Computed values

## rhombohedral C₂K₂NiO₆ (R3̄m, rhombohedral)
r2SCAN+U shifted to the HSE06 gap results
refractive index at long wavelengths: 1.65
electronic permittivity: 2.72
refractive index at 589 nm: 1.67
birefringence at long wavelengths: 0.178
birefringence at 589 nm: 0.190
Abbe number: 56